DFT results

Y6CoBr10 (P-1) was studied in r2SCAN+rVV10, where its Bader partial charge averaged over Y sites equals 1.74 e, its Bader partial charge averaged over Co sites equals -2.85 e and its Bader partial charge averaged over Br sites equals -0.76 e.

Au2La6Pd (P21/c, #14) was studied in r²SCAN, where its Bader partial charge averaged over La sites equals 0.93 e, its Bader partial charge averaged over Pd sites equals -1.62 e and its Bader partial charge averaged over Au sites equals -1.98 e.

Ga2LaRu (Pnma, #62) was studied in r²SCAN, where its Bader partial charge averaged over La sites equals 1.36 e, its Bader partial charge averaged over Ru sites equals -1.00 e and its Bader partial charge averaged over Ga sites equals -0.18 e.

HfKRbTe3 (P21/m, #11) was studied in r2SCAN+rVV10, where its Bader partial charge averaged over Rb sites equals 0.78 e, its Bader partial charge averaged over K sites equals 0.78 e, its Bader partial charge averaged over Hf sites equals 1.88 e and its Bader partial charge averaged over Te sites equals -1.15 e.

Within r²SCAN, B2PdRh2 (Cc, #9) is found to have a Bader partial charge averaged over Rh sites of -0.12 e, a Bader partial charge averaged over Pd sites of -0.07 e and a Bader partial charge averaged over B sites of 0.16 e.

Lu2O2Po (I4/mmm, #139) was studied in r²SCAN, where its Bader partial charge averaged over Lu sites equals 2.08 e, its Bader partial charge averaged over Po sites equals -1.30 e and its Bader partial charge averaged over O sites equals -1.43 e.

Within r2SCAN+rVV10, C6H11NO3S (C2) is found to have a Bader partial charge averaged over C sites of 0.55 e, a Bader partial charge averaged over H sites of 0.15 e, a Bader partial charge averaged over O sites of -1.21 e, a Bader partial charge averaged over N sites of -1.31 e and a Bader partial charge averaged over S sites of -0.04 e.

Within r²SCAN, Au2NiZn5 (I4/mmm, #139) is found to have a Bader partial charge averaged over Ni sites of -0.29 e, a Bader partial charge averaged over Au sites of -0.59 e and a Bader partial charge averaged over Zn sites of 0.30 e.

Ti2YZr2 (P4/mbm, #127) was studied in r²SCAN, where its Bader partial charge averaged over Y sites equals 1.28 e, its Bader partial charge averaged over Zr sites equals -0.05 e and its Bader partial charge averaged over Ti sites equals -0.60 e.

Mn3Pt12Rh (P4/mmm, #123) was studied in r²SCAN, where its Bader partial charge averaged over Mn sites equals 1.13 e, its Bader partial charge averaged over Rh sites equals 0.31 e and its Bader partial charge averaged over Pt sites equals -0.31 e.

Within r²SCAN, In2Sc3Zn4 (C2/m, #12) is found to have a Bader partial charge averaged over Sc sites of 1.50 e, a Bader partial charge averaged over Zn sites of -0.68 e and a Bader partial charge averaged over In sites of -0.89 e.

Ca4MgPt (F-43m, #216) was studied in r²SCAN, where its Bader partial charge averaged over Ca sites equals 1.15 e, its Bader partial charge averaged over Mg sites equals -1.66 e and its Bader partial charge averaged over Pt sites equals -2.95 e.

Within r²SCAN, Ca2IrO4 (Pbca, #61) is found to have a Bader partial charge averaged over Ca sites of 1.58 e, a Bader partial charge averaged over Ir sites of 1.71 e and a Bader partial charge averaged over O sites of -1.21 e.

Within r²SCAN, CaGa2Ir3 (P6/mmm, #191) is found to have a Bader partial charge averaged over Ca sites of 1.47 e, a Bader partial charge averaged over Ir sites of -0.87 e and a Bader partial charge averaged over Ga sites of 0.57 e.

C16H10N4O4 (P-1) was studied in r2SCAN+rVV10, where its Bader partial charge averaged over C sites equals 0.55 e, its Bader partial charge averaged over H sites equals 0.09 e, its Bader partial charge averaged over O sites equals -1.18 e and its Bader partial charge averaged over N sites equals -1.24 e.

C7H17EuO11 (P-1, #2) was studied in r2SCAN+rVV10, where its Bader partial charge averaged over Eu sites equals 2.25 e, its Bader partial charge averaged over H sites equals 0.39 e, its Bader partial charge averaged over C sites equals 0.74 e and its Bader partial charge averaged over O sites equals -1.27 e.